[GGA-PBE] PdPtSi in F-43m: bulk modulus B_0 = 184 GPa